Computed values

Crystal & Case & Functional & Remark & Result \\
\hline
thermally activated (plasma-free) ALD of Mo3Si on Mo3Si(110) with Si termination, exposures in the order MoO2Br2, Si2Cl6, H2 & doses: 10 Pa for 2 s then 100 Pa for 10 s then 100 Pa for 10 s, with 5 s purges & a mean-field microkinetic model on r²SCAN+rVV10//rev-vdW-DF2 (worse than guessing on published processes) & this model missed its lab check; saturation is unsure, as dense layers rebuild the surface; self-limited growth, with solid SiO2 favoured & net Mo growth per cycle at 300 °C 0.47 atoms/nm²; net Si growth per cycle at 300 °C 0.21 atoms/nm² \\
thermal AB-cycle ALD of MoSi2 (A = MoF5, B = SiH3Cl) on Si-terminated tetragonal MoSi2(112) & doses: 10 Pa for 2 s then 100 Pa for 10 s, with 5 s purges & a mean-field microkinetic model on rev-vdW-DF2 (worse than guessing on published processes) & this model missed its lab check; growth from the precursor alone may be false; saturation is unsure, as dense layers rebuild the surface; by-products leave only because the model's crowding weakens their binding; unlimited, CVD-like growth from an endless supply of gas, off the film's composition & net Mo growth per cycle at 200 °C 2000 atoms/nm²; net Si growth per cycle at 200 °C 0.00 atoms/nm²; net Mo growth per cycle at 300 °C 660 atoms/nm²; net Si growth per cycle at 300 °C 0.027 atoms/nm²; net Mo growth per cycle at 400 °C 60 atoms/nm²; net Si growth per cycle at 400 °C 1.2 atoms/nm² \\
molybdenum growth on Mo(110) by thermal ALD with sequential pulses of Mo((CH3)3CN)2Cl2 and O3 & doses: 10 Pa for 2 s then 100 Pa for 10 s, with 5 s purges & a mean-field microkinetic model on rev-vdW-DF2 (worse than guessing on published processes) & this model missed its lab check; the model has no sink for the precursor's carbon, so any that stays limits growth; saturation is unsure, as dense layers rebuild the surface; no growth of Mo, with solid C favoured; that may be false, as this functional puts deposition too far uphill & net Mo growth per cycle at 200 °C 0.00 atoms/nm² \\